Simulation summary

rhombohedral Pt2PdIn4(10-11) surface in R-3m, #166 (film 3.6 angstroms in thickness) was studied in DFT-LDA, where its work function φ equals 4.21 eV.

tetragonal Fe2PtPdNi2(110) surface in P4/mmm, #123 (film 5.6 angstroms in thickness) was studied in r2SCAN meta-GGA, where its work function φ equals 4.79 eV.

orthorhombic Ti5VIr6(001) surface in Immm, #71 (film 12.1 angstroms in thickness) was studied in GGA-PBEsol, where its work function φ equals 4.57 eV.

monoclinic MgPd2Ag6(100) surface in C2/m, #12 (film 11.5 angstroms in thickness) was studied in SOGGA, where its work function φ equals 4.18 eV.

Within HISS, the (100) surface of CoMnS3 in P21/m (11.3 Å film) (remark: doubtful) is found to have a work function φ of 6.10 eV.

tetragonal Ca5PdAg4(101) surface in P4/mmm, #123 (film 14.1 angstroms in thickness) was studied in HSE06 hybrid DFT, where its work function φ equals 3.17 eV.

Within GGA-PBEsol, orthorhombic TiV2Ir(110) surface in Ama2, #40 (film 3.9 angstroms in thickness) is found to have a work function φ of 3.87 eV.

Within r2SCAN meta-GGA, tetragonal Pt3Ni(100) surface in I4/mmm, #139 (film 3.8 angstroms in thickness) (remark: doubtful) is found to have a work function φ of 5.56 eV.